Computed values

formula, space group, system, functional, remark, principal component of A(¹⁷O) with the smallest absolute value [MHz], ¹⁷O principal hyperfine coupling constant (middle by magnitude) [MHz], ¹⁷O HFC principal value A_ii (greatest in magnitude) [MHz], core-polarization contribution to the ¹⁷O isotropic hyperfine coupling constant [MHz]
bixbyite In2O3, Ia-3, "N on O's site next to interstitial F, charge -1, spin 1/2, about C1 symmetry, nucleus: O with 4 In at 2.13 to 2.23 Å, 2.87 Å from the atom with the most spin", HSE06, "a lower, rearranged state exists", -2.07, -2.81, -24.5, 5.79
quartz (SiO2), P3_221, "B_Si–Sn_Si pair, charge 0, spin 1/2, about C1 symmetry, nucleus: O with 1 B at 1.49 Å and 1 Si at 1.65 Å, 2.1 Å from the atom with the most spin", HSE06, -, 32.4, 32.8, -185, 60.9
sapphire (Al2O3), -, "point defect C_Al, charge 0, spin 1/2, about C3 symmetry, nucleus: O with 1 C at 1.40 Å and 3 Al at 1.95 to 2.19 Å, 1.4 Å from the atom with the most spin, mean of 3 alike", HSE06, -, -21.1, -23.9, -57.9, 6.19
monoclinic HfO2, -, "N_O–V_O pair, charge 0, spin 1/2, on the O site with 4 Hf at a mean 2.20 Å and the O site with 3 Hf at a mean 2.08 Å, about C1 symmetry, nucleus: O with 3 Hf at 2.05 to 2.12 Å, 3.62 Å from the atom with the most spin", HSE06, -, -7.88, -8.07, -17.1, 2.21
HfZrO4, Pc, "point defect La_Hf, polar orthorhombic phase, Hf and Zr in alternate (001) planes, charge +1, spin 1, about C1 symmetry, nucleus: O with 1 O at 2.08 Å, 1 Hf at 2.11 Å, 1 Zr at 2.12 Å and 1 La at 2.32 Å, 5.25 Å from the atom with the most spin", HSE06, "a lower, rearranged state exists; the defect's images may have set the spin's place", 14.3, 14.6, -117, 37.8
beta-Ga2O3, -, "C_O–C_O pair, charge -1, spin 1/2, on the O site with 3 Ga at a mean 1.87 Å and the O site with 3 Ga at a mean 1.87 Å, about C2h symmetry, nucleus: O with 3 Ga at 1.83 to 1.95 Å, 3.13 Å from the atom with the most spin, mean of 4 alike", HSE06, -, -9.53, -9.63, -19.1, 2.34
InGaZnO4, P2/m, "F_O–N_O pair, Ga and Zn ordered in rows, charge +1, spin 1/2, on the O site with 2 Ga and 2 Zn at a mean 2.03 Å and the O site with 3 In and 1 Zn at a mean 2.12 Å, about Cs symmetry, nucleus: O with 2 Ga at 1.88 to 2.21 Å and 2 Zn at 1.96 to 1.98 Å, 2.79 Å from the atom with the most spin, mean of 2 alike", HSE06, -, -8.32, -8.50, -25.8, 4.46
m-ZrO2, -, "point defect Cu_Zr, charge +1, spin 1, about C1 symmetry, nucleus: O with 3 Zr at 2.08 to 2.19 Å and 1 O at 2.30 Å, 4.96 Å from the atom with the most spin", HSE06, "a lower, rearranged state exists", -3.45, -3.90, -61.7, 16.5
cubic Y2O3, -, "point defect V_Y, charge +1, spin 1, on the Y site with 6 O at a mean 2.28 Å, about C1 symmetry, nucleus: O with 4 Y at 2.29 to 2.31 Å, 6.38 Å from the atom with the most spin, mean of 2 alike", HSE06, the state is in doubt, -0.01, -0.02, -4.55, 1.18
zincite (ZnO), -, "F_O–V_Zn pair, charge +1, spin 1, about Cs symmetry, nucleus: O with 3 Zn at 1.90 Å, 3.43 Å from the atom with the most spin", HSE06, -, -0.33, -1.91, -14.5, 4.45
A-type La2O3, -, "point defect N_O, charge 0, spin 1/2, on the O site with 6 La at a mean 2.73 Å, about D3d symmetry, nucleus: O with 4 La at 2.35 to 2.44 Å, 5.05 Å from the atom with the most spin, mean of 6 alike", HSE06, -, -0.62, -0.62, -3.14, 0.65
rutile TiO2, P4_2/mnm, "Al_Ti–V_O pair, charge 0, spin 1/2, about C1 symmetry, nucleus: O with 2 Ti at 1.81 to 2.08 Å and 1 Al at 1.86 Å, 2.08 Å from the atom with the most spin", HSE06, -, 1.40, 4.51, 5.12, -0.54
hafnon (HfSiO4), -, "point defect P_Si, charge -2, spin 1/2, about C1 symmetry, nucleus: O with 1 P at 1.68 Å and 2 Hf at 2.09 to 2.19 Å, 1.68 Å from the atom with the most spin", HSE06, this charge is never the stable one, -40.9, -42.1, -94.4, 13.2